crystal, case, theory, effective coordination number around Nb, mean interatomic distance from Nb to its bonded neighbors [Å], effective coordination number around Hf, mean interatomic distance from Hf to its bonded neighbors [Å], effective coordination number around Zr, mean interatomic distance from Zr to its bonded neighbors [Å]
m-phase Hf0.5Zr0.5O2 (P21/c) containing strontium at 6.25% and niobium at 12.5% of all cations, "zero pressure, one Hf13Zr13Nb4Sr2O64 SQS", r2SCAN+rVV10, 6.2, 2.031, 6.6, 2.128, 6.7, 2.141